Calculated properties

We ran r²SCAN on CuMg2F6 (space group Cmce) and found that its ΔE_f is -3.08 eV atom⁻¹.
We ran r2SCAN+rVV10 shifted to the HSE06 gap on KSrBi (space group Pnma) and found that its n_∞ is 2.72, its electronic contribution to the dielectric constant is 7.42, its real refractive index (589 nm) is 3.39, its Δn(λ → ∞) is 0.067, its birefringence at a wavelength of 589 nm is 0.092 and its absorption threshold for vertical transitions at α = 1 μm⁻¹ is 1.43 eV.